Calculated properties

compound	system	functional	remark	result
Si40C44H60 model of a-SiC:H at 42 at% H	reaction Si-C + HBr → Si-Br + H-C of one molecule with one Si-C bond, one 1.88 Å site chosen for a low transition-state energy, attacked Si having 3 C and 1 Si nearest neighbours, leaving C having 2 H and 2 Si, at angles of 111°, 111° and 112° to the bond	r2SCAN+rVV10	the glass is a bond-switching model	calculated zone-center band gap of the bare supercell before adding the molecule 2.92 eV; calculated Γ-point electronic gap of the cell in the initial state (molecule in place, not yet reacted) 2.94 eV; calculated electronic gap of the cell at k = 0 in the transition state (TS) 2.87 eV; calculated Eg (supercell, Γ, product state) 2.91 eV
a-Zn2SiO4	reaction Si-O + CH3OH → Si-OCH3 + H-O of one molecule with one Si-O bond, for a representative 1.66 Å bond between the Si under attack (bound to 4 O) and the leaving-group O (bound to 2 Si and 1 Zn, at 120° and 121° to the bond)	PBE0-D3(BJ) on r2SCAN+rVV10 geometries	a learned potential made the glass; a higher saddle may lie on the way	calculated electronic gap of the cell at k = 0 in the transition state (TS) 4.86 eV
a-As2Se3	reaction As-Se + HF → As-F + H-Se of one molecule with one As-Se bond, one representative site, d(As–Se) = 2.4 Å, ∠As–Se–As = 106°, attacked As bound to 3 Se, leaving Se to 2 As	PBE0-D3(BJ) on r2SCAN+rVV10 geometries	a learned potential made the glass	calculated zone-center band gap of the bare supercell before adding the molecule 2.72 eV; calculated Γ-point electronic gap of the cell in the initial state (molecule in place, not yet reacted) 2.73 eV; calculated Eg (supercell, Γ, product state) 2.70 eV
a-LaAlO3	reaction Al-O + H2O → Al-OH + H-O of one molecule with one Al-O bond, at a representative 1.75 Å Al–O bond, attacked Al coordinated by 4 O, leaving O by 2 Al and 2 La at 85°, 121° and 126° to the bond	PBE0-D3(BJ) on r2SCAN+rVV10 geometries	a learned potential made the glass	calculated zone-center band gap of the bare supercell before adding the molecule 6.00 eV; calculated Γ-point electronic gap of the cell in the initial state (molecule in place, not yet reacted) 5.99 eV; calculated electronic gap of the cell at k = 0 in the transition state (TS) 5.97 eV; calculated Eg (supercell, Γ, product state) 6.03 eV
sp²-bonded a-BN	reaction B-N + HBr → B-Br + H-N of one molecule with one B-N bond, one scissile bond of 1.48 Å chosen for a low-energy product, 3 N around the attacked B, 3 B around the leaving N at 102° and 143° to the scissile bond	PBE0-D3(BJ) on r2SCAN+rVV10 geometries	the glass is a bond-switching model; the molecule splits at another bond first	calculated Eg (supercell, Γ, product state) 4.27 eV
non-crystalline SiOCN with 11 atom % H (represented by Si40O40N18C10H14)	reaction Si-O + H2S → Si-SH + H-O of one molecule with one Si-O bond, single representative site, bond length 1.61 Å, bond angle 152° at the leaving O, nearest neighbors 2 O, 1 N and 1 C for the attacked Si and 2 Si for the leaving O	PBE0-D3(BJ) on r2SCAN+rVV10 geometries	the glass is a bond-switching model; the attacked bond doesn't fully break	calculated electronic gap of the cell at k = 0 in the transition state (TS) 5.57 eV; calculated Eg (supercell, Γ, product state) 5.47 eV
a-Al2SiO5	reaction Al-O + HCl → Al-Cl + H-O of one molecule with one Al-O bond, for one 1.81 Å bond chosen as representative, with 4 O around the Al under attack and 1 Si plus 2 Al around the leaving O, at 112° and 122° to the bond	PBE0-D3(BJ) on r2SCAN+rVV10 geometries	a learned potential made the glass	calculated zone-center band gap of the bare supercell before adding the molecule 6.47 eV; calculated Γ-point electronic gap of the cell in the initial state (molecule in place, not yet reacted) 6.58 eV; calculated electronic gap of the cell at k = 0 in the transition state (TS) 6.61 eV; calculated Eg (supercell, Γ, product state) 6.53 eV
a-Hf2Si2O5N2	reaction Si-O + H2 → Si-H + H-O of one molecule with one Si-O bond, one 1.61 Å Si–O bond chosen for a low transition state, attacked Si bonded to 3 O and 1 N, leaving O bonded to 1 Si and 1 Hf at 97° to the bond	r2SCAN+rVV10	a learned potential made the glass; the attacked bond doesn't fully break	calculated Eg (supercell, Γ, product state) 3.59 eV
a-InGaZnO4	reaction In-O + H2S → In-SH + H-O of one molecule with one In-O bond, a single bond of length 2.09 Å selected for low TS energy, target In bound to 5 O, departing O bound to 1 Zn plus 2 In at 93° and 132° from the bond	PBE0-D3(BJ) on r2SCAN+rVV10 geometries	a learned potential made the glass	calculated zone-center band gap of the bare supercell before adding the molecule 3.42 eV; calculated Γ-point electronic gap of the cell in the initial state (molecule in place, not yet reacted) 3.14 eV
hydrogenated amorphous silicon, with 10% H (modelled as H12Si108)	reaction Si-Si + H2S → Si-SH + H-Si of one molecule with one Si-Si bond, at one 2.29 Å bond picked as typical, with the attacked Si bonded to 1 H and 3 Si, and the leaving Si to 4 Si at angles of 103°, 113° and 123° to the bond	PBE0-D3(BJ) on r2SCAN+rVV10 geometries	a learned potential made the glass	calculated zone-center band gap of the bare supercell before adding the molecule 2.23 eV; calculated Γ-point electronic gap of the cell in the initial state (molecule in place, not yet reacted) 2.23 eV
amorphous HfAl2O5	reaction Hf-O + H2 → Hf-H + H-O of one molecule with one Hf-O bond, at one 2.11 Å bond picked as typical, with the attacked Hf bonded to 8 O, and the leaving O to 2 Al and 1 Hf at angles of 106° and 113° to the bond	r2SCAN+rVV10	a learned potential made the glass	calculated zone-center band gap of the bare supercell before adding the molecule 4.47 eV; calculated Γ-point electronic gap of the cell in the initial state (molecule in place, not yet reacted) 4.50 eV
a-Ga2O3	reaction Ga-O + HCl → Ga-Cl + H-O of one molecule with one Ga-O bond, at a typical 2.01 Å bond making Ga–O–Ga angles of 107° and 131°, target Ga bonded to 6 O, leaving O to 3 Ga	PBE0-D3(BJ) on r2SCAN+rVV10 geometries	a learned potential made the glass	calculated zone-center band gap of the bare supercell before adding the molecule 4.38 eV
amorphous GeSe2	reaction Ge-Se + H2O → Ge-OH + H-Se of one molecule with one Ge-Se bond, at one 2.41 Å bond picked for a low transition state, with the attacked Ge bonded to 4 Se, and the leaving Se to 2 Ge at an angle of 108° to the bond	PBE0-D3(BJ) on r2SCAN+rVV10 geometries	a learned potential made the glass; the highest of 2 saddles	calculated electronic gap of the cell at k = 0 in the transition state (TS) 2.27 eV
a-La2Si2O7	reaction La-O + H2S → La-SH + H-O of one molecule with one La-O bond, a single bond of length 2.41 Å selected for low TS energy, target La bound to 7 O, departing O bound to 1 Si plus 2 La at 97° and 121° from the bond	PBE0-D3(BJ) on r2SCAN+rVV10 geometries	a learned potential made the glass	calculated zone-center band gap of the bare supercell before adding the molecule 6.68 eV; calculated Γ-point electronic gap of the cell in the initial state (molecule in place, not yet reacted) 6.71 eV
a-GeO2	reaction Ge-O + NH3 → Ge-NH2 + H-O of one molecule with one Ge-O bond, for one 1.75 Å Ge–O bond chosen for its low-energy transition state, attacked Ge coordinated by 4 O, leaving O by 2 Ge, Ge–O–Ge angle 160°	PBE0-D3(BJ) on r2SCAN+rVV10 geometries	a learned potential made the glass	calculated zone-center band gap of the bare supercell before adding the molecule 5.89 eV; calculated Γ-point electronic gap of the cell in the initial state (molecule in place, not yet reacted) 5.62 eV
a-La2O3	reaction La-O + NH3 → La-NH2 + H-O of one molecule with one La-O bond, one scissile bond of 2.55 Å picked for a low-energy TS, attacked La centre bearing 6 O, departing O bearing 4 La at 89°, 94° and 122° to the scissile bond	PBE0-D3(BJ) on r2SCAN+rVV10 geometries	a learned potential made the glass; the attacked bond doesn't fully break	calculated electronic gap of the cell at k = 0 in the transition state (TS) 5.64 eV; calculated Eg (supercell, Γ, product state) 5.64 eV
a-SiOₓ (x = 1.5, Si44O66 model)	reaction Si-O + H2 → Si-H + H-O of one molecule with one Si-O bond, single 1.66 Å Si-O bond singled out for a low TS, attacked Si center bearing 3 O and 1 Si, outgoing O attached to 2 Si with its other bond 121° from the one that breaks	PBE0-D3(BJ) on r2SCAN+rVV10 geometries	the glass is a bond-switching model	calculated zone-center band gap of the bare supercell before adding the molecule 4.65 eV; calculated Γ-point electronic gap of the cell in the initial state (molecule in place, not yet reacted) 4.65 eV; calculated electronic gap of the cell at k = 0 in the transition state (TS) 4.34 eV; calculated Eg (supercell, Γ, product state) 4.23 eV
silicon-rich a-SiN:H ([H] = 13 at.%, cell composition Si52N56H16)	reaction Si-N + HCl → Si-Cl + H-N of one molecule with one Si-N bond, cleavage of one typical 1.75 Å bond between the attacked Si (bonded to 1 H, 3 N) and N (bonded to 3 Si, at 108° and 133° to the cleaved bond)	r2SCAN+rVV10	the glass is a bond-switching model	calculated zone-center band gap of the bare supercell before adding the molecule 2.65 eV; calculated Γ-point electronic gap of the cell in the initial state (molecule in place, not yet reacted) 2.63 eV; calculated Eg (supercell, Γ, product state) 2.63 eV
organosilicate glass (SiCOH) with CH2 as a quarter of its bridges (modelled as Si32C16O48H32)	reaction Si-O + CH3OH → Si-OCH3 + H-O of one molecule with one Si-O bond, at one 1.62 Å bond picked as typical, with the attacked Si bonded to 3 O and 1 C, and the leaving O to 2 Si at an angle of 133° to the bond	PBE0-D3(BJ) on r2SCAN+rVV10 geometries	the glass is a bond-switching model	calculated zone-center band gap of the bare supercell before adding the molecule 7.17 eV; calculated Γ-point electronic gap of the cell in the initial state (molecule in place, not yet reacted) 7.33 eV; calculated Eg (supercell, Γ, product state) 7.19 eV
densified a-SiO2	reaction Si-O + HCl → Si-Cl + H-O of one molecule with one Si-O bond, one representative site, d(Si–O) = 1.62 Å, ∠Si–O–Si = 137°, attacked Si bound to 4 O, leaving O to 2 Si	r2SCAN+rVV10	the glass is a bond-switching model; the highest of 2 saddles	calculated electronic gap of the cell at k = 0 in the transition state (TS) 5.11 eV
a-MgSiO3	reaction Mg-O + NH3 → Mg-NH2 + H-O of one molecule with one Mg-O bond, a single bond of length 1.91 Å selected for low TS energy, target Mg bound to 5 O, departing O bound to 1 Si plus 2 Mg at 88° and 170° from the bond	PBE0-D3(BJ) on r2SCAN+rVV10 geometries	a learned potential made the glass; the attacked bond doesn't fully break	calculated electronic gap of the cell at k = 0 in the transition state (TS) 6.43 eV; calculated Eg (supercell, Γ, product state) 6.37 eV
amorphous carbon hydrogenated to 36 at.% H (model composition C96H54)	reaction C=C + HCl → C(Cl)-CH of one molecule with one C=C bond, at one 1.34 Å bond picked for a low transition state, with the attacked C bonded to 3 C, and the double bond's other C to 1 H and 2 C at angles of 110° and 126° to the bond	r2SCAN+rVV10	the glass is a bond-switching model	calculated zone-center band gap of the bare supercell before adding the molecule 2.74 eV; calculated Γ-point electronic gap of the cell in the initial state (molecule in place, not yet reacted) 2.70 eV; calculated electronic gap of the cell at k = 0 in the transition state (TS) 1.02 eV; calculated Eg (supercell, Γ, product state) 2.73 eV
a-Si2N2O	reaction Si-N + HCl → Si-Cl + H-N of one molecule with one Si-N bond, one bond picked for low TS energy, r = 1.73 Å, attacked Si coordination: 1 O + 3 N, leaving N coordination: 3 Si (93°, 156° to the bond)	PBE0-D3(BJ) on r2SCAN+rVV10 geometries	a learned potential made the glass; the attacked bond doesn't fully break; a higher saddle may lie on the way	calculated electronic gap of the cell at k = 0 in the transition state (TS) 4.95 eV
a-SrTiO3	reaction Sr-O + NH3 → Sr-NH2 + H-O of one molecule with one Sr-O bond, for cleavage of one typical Sr–O bond of length 2.5 Å, Sr center bound to 8 O, departing O bound to 1 Ti and 3 Sr, angles at O of 94°, 106° and 114° to the bond	PBE0-D3(BJ) on r2SCAN+rVV10 geometries	a learned potential made the glass	calculated zone-center band gap of the bare supercell before adding the molecule 5.65 eV; calculated Γ-point electronic gap of the cell in the initial state (molecule in place, not yet reacted) 5.55 eV; calculated electronic gap of the cell at k = 0 in the transition state (TS) 4.64 eV; calculated Eg (supercell, Γ, product state) 4.61 eV